Task: estimate the PBEsol + Landauer transport result for the C11b WSi2(110) / 7.1 Cl atoms per nm² / C11b WSi2(110) junction (listed from the bottom up, close-packed rows parallel) (remark: the same calculation in r2SCAN missed its lab check on sharp joins of pure metals; an idealized interface; sensitive to the cell, as the crystal has few channels).
Answer: specific resistance 9.61 fΩ m², mean electron reflection probability 56.9 % and Landauer conductance per area 0.05918 ×10¹⁵ S/m²

Q: What does r2SCAN + Landauer transport give for the Mo-terminated A15 Mo3Al(001) / 7 atomic planes of Ta-terminated rock-salt TaN(111) / Mo-terminated A15 Mo3Al(001) junction (listed from the bottom up, matched at 5:15:5 surface cells, strained by up to 2.1%, each crystal's close-packed rows turned from the last one's by 13° then 13°) (remark: this method missed its lab check on sharp joins of pure metals; an idealized interface; a lower structure may exist)?
A: The specific resistance is 4.07 fΩ m², the mean electron reflection probability is 70.1 % and the Landauer conductance per area is 0.1723 ×10¹⁵ S/m².

Task: estimate the r2SCAN + Landauer transport result for the Σ13 (31-40) twin boundary in WC-type WC (remark: this method missed its lab check on pure metals' clean boundaries).
Answer: specific resistance 20.3 fΩ m², mean electron reflection probability 84.5 % and Landauer conductance per area 0.04164 ×10¹⁵ S/m²

Q: What does PBEsol + spin-orbit coupling + Landauer transport give for the bcc W(110)–bcc Mo(110)–bcc W(110) double-interface system with 7 Mo planes (listed bottom to top, strain ≤ 0.4%, close-packed rows parallel) (remark: the same calculation in r2SCAN missed its lab check on sharp joins of pure metals; an idealized interface; may not be converged)?
A: The specific resistance is 0.196 fΩ m², the mean electron reflection probability is 12.9 % and the Landauer conductance per area is 0.6572 ×10¹⁵ S/m².